rev-vdW-DF2 gives Sb substituting for Ge (next to 4 Sn) in SnGe2 (space group I-4m2) (1 in 20) (remark: doubtful: it includes the strain energy of another functional's geometry) a substitution energy E_sub of 0.3 eV.
r²SCAN+rVV10 predicts that Te on the Sb site in Mn₂Sb₂Sr (space group P-3m1, trigonal) (1 in every 12 substituted) (remark: doubtful) has a total spin moment ms of the cell of 0.332 μB and a largest local magnetic moment (spin contribution) of 4.396 μB.
AM05 predicts that Li on the Cu site (site 1 of 2) in Ba₂Cu₄O₈Y (space group Cmmm, orthorhombic) (12.5% Li doping) has a density of electronic states g(E) within roughly 0.4 eV on either side of the Fermi level of 0.339 states/eV per atom.
DFT-r2SCAN gives Al₄CoCu₂ (space group R-3m, rhombohedral) a density of electronic states g(E) within roughly 0.4 eV on either side of the Fermi level of 0.391 states/eV per atom, a spin polarization near the Fermi level of -25.22 % and a largest local magnetic moment (spin contribution) of 1.103 μB.